Simulation summary

* ordered Ga0.5Al0.5P0.25Sb0.75 (C2), at the lattice parameters of Ga2Al2AsSb3: DFT-PBEsol shear modulus (Hill average) 32.87 GPa, Young's modulus (Hill average) 81.35 GPa, Poisson's ratio (Hill average) 0.237, longitudinal speed of sound in a polycrystal 4.615 km/s, transverse speed of sound in a polycrystal 2.709 km/s
* Ge2 Ni1 Pd1 (P4mm): DFT-r2SCAN formation energy -0.22 eV per atom
* As4 B3 Bi2 Ga3 (P3m1), uniaxial strain ε = +1.5% along [11-20]: DFT-HSE06 computed smallest direct gap 0.289 eV
* Co4 Fe2 Pd3 (C2/m): PET-OMat-S (machine-learned potential) lowest optical phonon at the zone centre (negative if imaginary) 109.4 cm⁻¹